Computed values

formula, system, method, mean bond length from Sn to the ligand's O on N [Å], average Sn–OH₂ bond length [angstrom], number of hydrogen bonds donated to outer-sphere water molecules, "hydrogen-bond number NHB (donor: outer waters, acceptor: solute)"
[Sn(NH2OH)(H2O)4]²⁺ dissolved in water, "square pyramidal, singlet, ligand bound by 1 O on N, protonated at amine N; ligand, in any protonation state: hydroxylamine", B3LYP-D4/C-PCM with 12 explicit outer waters, 2.249, 2.539, 8, 3